r2SCAN+rVV10+SOC gives Nb$_{16}$Hf$_{2}$C$_{15}$ (P1) (two solute atoms far from each other) (remark: doubtful: it includes the strain energy of another functional's geometry) a binding energy E$_{b}$ of the defect pair (negative for attraction) of 0.136 eV.
PET-MAD-S 1.6 (machine-learned potential) gives RhIr$_{13}$Ti$_{2}$ (Cm) (small pair separation) a binding energy E$_{b}$ of the defect pair (negative for attraction) of -0.005 eV.
rev-vdW-DF2 predicts that Mo$_{2}$TiWSe$_{7}$S (P1) (two solute atoms far from each other) (remark: doubtful: it includes the strain energy of another functional's geometry) has a binding energy E$_{b}$ of the defect pair (negative for attraction) of 0.087 eV.
PET-MAD-S 1.6 (machine-learned potential) predicts that SnAl$_{5}$W$_{2}$Hf$_{4}$ (P2/m) (two solute atoms far from each other) has a binding energy E$_{b}$ of the defect pair (negative for attraction) of 0.063 eV.
r2SCAN predicts that Co$_{6}$Ir$_{5}$NiW$_{4}$ (P1) (small pair separation) (remark: doubtful: the reference from which the result counts may be unsound) has a binding energy E$_{b}$ of the defect pair (negative for attraction) of 0.159 eV.
LDA predicts that Ni$_{5}$SbGe$_{2}$S$_{8}$ (I$\bar{4}$m2) (two solute atoms far from each other) (remark: doubtful: it includes the strain energy of another functional's geometry) has a binding energy E$_{b}$ of the defect pair (negative for attraction) of -0.117 eV.
HSE06 predicts that Pt$_{5}$CoSc$_{3}$La$_{6}$ (C2/m) (two solute atoms far from each other) (remark: doubtful: it includes the strain energy of another functional's geometry) has a binding energy E$_{b}$ of the defect pair (negative for attraction) of 0.001 eV.
EAM (force field) predicts that Pd$_{9}$Co$_{19}$Fe$_{2}$ (P321) (two solute atoms far from each other) has a binding energy E$_{b}$ of the defect pair (negative for attraction) of 0.004 eV.
PBEsol predicts that Ir$_{13}$Ag$_{2}$Ta$_{12}$ (Cm) (small pair separation) (remark: doubtful: the cells may differ in a second way, such as a distortion that only some of them made, so their differences needn't come from the stated change) has a binding energy E$_{b}$ of the defect pair (negative for attraction) of -0.239 eV.
HSE06 gives CoPt3Ni2Al5Cd (P1) (far pair) (remark: not the ground state; doubtful: it includes the strain energy of another functional's geometry) a binding energy E$_{b}$ of the defect pair (negative for attraction) of 0.102 eV.
r2SCAN gives Ca$_{3}$Cs$_{3}$SeI$_{8}$ (Cm) (two solute atoms far from each other) (remark: doubtful: the reference from which the result counts may be unsound) a binding energy E$_{b}$ of the defect pair (negative for attraction) of -0.037 eV.
MS0 gives Sn$_{2}$Mg$_{25}$Te$_{27}$ (R3m) (two solute atoms far from each other) (remark: doubtful: it includes the strain energy of another functional's geometry) a binding energy E$_{b}$ of the defect pair (negative for attraction) of -0.050 eV.
CHGNet 0.3.0 (machine-learned potential) gives K$_{8}$BC$_{7}$ (C222) (small pair separation) a binding energy E$_{b}$ of the defect pair (negative for attraction) of -0.959 eV.
PET-OMat-S (machine-learned potential) predicts that PbY$_{7}$N$_{8}$ (Fmmm) (small pair separation) has a binding energy E$_{b}$ of the defect pair (negative for attraction) of -0.040 eV.
HSE06 gives Zn$_{4}$Mg$_{2}$S$_{5}$N (Cm) (small pair separation) (remark: doubtful: it includes the strain energy of another functional's geometry) a binding energy E$_{b}$ of the defect pair (negative for attraction) of 0.019 eV.
PBEsol predicts that AlMnY$_{3}$PS$_{6}$ (P1) (two solute atoms far from each other) (remark: not the ground state) has a binding energy E$_{b}$ of the defect pair (negative for attraction) of -0.022 eV.